Simulation summary

Calculations on Sr5BaSSe3Te2 (Cm, no. 8) with hybrid DFT (HSE06) yield a formation enthalpy of -2.15 eV/atom.

In experiments on MgTe (wurtzite (B4), P63mc), the formation enthalpy is -208 kJ/mol (298 K). With RPA@r2SCAN, we obtain for MgTe (magnesium telluride) (F-43m, no. 216) a formation enthalpy of -1.10 eV/atom.

Calculations on CaAuAl4Ge2 (R-3m) with r2SCAN-L (remark: doubtful: it includes the strain energy of another functional's geometry) yield a formation enthalpy of -0.43 eV/atom.

Calculations on Al2NiZn2Zr3Mg (Amm2, no. 38) with AM05 yield a formation enthalpy of -0.43 eV/atom.

Calculations on CoFeSi2 (P4/mmm, no. 123) with mBEEF yield a formation enthalpy of -0.40 eV/atom.

With SCAN, we obtain for PbCsSb (R3m, no. 160) (remark: doubtful: it includes the strain energy of another functional's geometry) a formation enthalpy of -0.41 eV/atom.

With DFT (r2SCAN), we obtain for Sc2MgO4 (R3m) a formation enthalpy of -3.49 eV/atom.

With r2SCAN+SOC, we obtain for LaRhP (I41md) a formation enthalpy of -1.40 eV/atom.

Calculations on VKBr6 (F-43m, no. 216) with vdW-DF3-opt1 yield a formation enthalpy of -1.20 eV/atom.

With MACE-MPA-0 (machine-learned potential), we obtain for BiBaSbO6 (P312, no. 149) a formation enthalpy of -1.80 eV/atom.

With PET-MAD-S 1.6 (machine-learned potential), we obtain for ordered Sn0.5Ge0.25Si0.25 (C2, no. 5) a formation enthalpy of 0.08 eV/atom.

Calculations on AgCuTi4Zr6 (I4/mmm, no. 139) with optB86b-vdW (remark: doubtful: it includes the strain energy of another functional's geometry) yield a formation enthalpy of -0.01 eV/atom.

Calculations on Na6TePo2 (Immm, no. 71) with DFT (r2SCAN) yield a formation enthalpy of -1.02 eV/atom.

With LAK, we obtain for Ga2Hf4CN (P-3m1, no. 164) (remark: doubtful: it includes the strain energy of another functional's geometry) a formation enthalpy of -0.98 eV/atom.

Calculations on ScY2MgN (P4/mmm, no. 123) with SevenNet-0 (machine-learned potential) yield a formation enthalpy of -0.83 eV/atom.

With SOGGA11, we obtain for SbClBr2 (P1, no. 1) (remark: doubtful: it includes the strain energy of another functional's geometry) a formation enthalpy of -0.49 eV/atom.